Formula & Space group & Functional & Remark & Site magnetic moment (max.) [μB] & Energetic preference for ferromagnetism over the lowest-lying alternative ordering [meV per magnetic atom] \\
\hline
Ce$_{3}$EuErN$_{5}$ & #11 & DFT-r2SCAN & 4f moments left out; the magnetic order is undecided & 6.50 & 4 \\